Calculated properties

Bi2LuO4Cl (space group P4/mmm, no. 123), neutral Bi vacancy defect, 32-atom cell, from the pure elements
functional: PET-OMat-S (machine-learned potential)
energy of formation: 6.8 eV

ordered ScIn0.5Ga0.5O3 (space group R3, no. 146)
functional: PBEsol
unit cell dimension a: 5.279 Å
c: 14.13 Å

bcc Fe
functional: PBE
DOS within ~0.4 eV of E_F: 0.921 states/eV per atom
near-E_F spin polarization: 28.15 %
largest local spin magnetic moment μ_spin: 2.279 μB
experimental value: ordered moment = 2.18 μB (for Fe, net of 3d and 4s parts, neutron diffraction)

B6Sb5N (space group P31m, no. 157), substitutional Cd on the B site (site 3 of 3), 1 in 18
functional: PBE
remark: doubtful: the moment doesn't fit the electron count, so bands are partly filled on this k-mesh
net spin magnetic moment per cell: 0.672 μB
largest local spin magnetic moment μ_spin: 0.049 μB

hexagonal GaTe (space group P63/mmc), Ge substituting for Ga, 1 in 16
functional: PET-OMat-S (machine-learned potential)
remark: doubtful: it includes the strain energy of another functional's geometry
substitutional energy: 1.0 eV

NaLaTe2 (space group R-3m), (10-10) surface, 7.9 Å film
functional: PET-OMat-S+D3(BJ) (machine-learned potential)
surface energy γ: 0.8 J/m^2

Sn3HfSe8 (space group P2/m, no. 10), 2D sheet, 1 layer
functional: r²SCAN
ionisation energy: 6.1 eV

orthorhombic tridymite (SiO2) (space group C2221, no. 20), (110)-oriented surface, 4.4 Å film
functional: HSE06@PBE
computed bandgap energy: 7.3 eV
experimental value: bulk SiO2 (amorphous, fused silica): band gap = 9.0 eV (298 K)

NbWS2Se2 (space group P-6m2), neutral S interstitial, 24-atom cell, from the pure elements
functional: optB88-vdW
remark: doubtful: it includes the strain energy of another functional's geometry
energy of formation: 1.9 eV

ReMoS3Se (space group P3m1, no. 156), substitutional As on the Se site, 1 in 4
functional: PBE+D3(BJ)
remark: doubtful: the cells may differ in a second way, such as a distortion that only some of them made, so their differences needn't come from the stated change
substitutional energy: -0.4 eV

hcp Re, neutral native Re interstitial, 48-atom cell, from the pure elements
functional: r²SCAN
remark: doubtful
energy of formation: 6.6 eV

Ge2Si7C (space group Cm), neutral Ge vacancy (next to 2 Ge and 2 Si), 30-atom cell
functional: PBE
DOS within ~0.4 eV of E_F: 0.092 states/eV per atom

Al3NiCoRu (space group P3m1, no. 156), substitutional Pd on the Ru site, 25% Pd
functional: PBEsol
DOS within ~0.4 eV of E_F: 0.486 states/eV per atom

GaInAu (space group F-43m, no. 216), substitutional Pb on the In site, 1 in 8
functional: PBEsol
remark: doubtful
DOS within ~0.4 eV of E_F: 0.314 states/eV per atom

InAgCs2Br2Cl4 (space group I4/mmm, no. 139)
functional: MACE-MPA-0 (machine-learned potential)
E_f: -1.4 eV/atom

Cd3Pd, (111)-oriented slab, about 7 Å thick, with Hg for the outermost Cd
functional: WC
remark: doubtful
DOS within ~0.2 eV of E_F: 0.379 states/eV per atom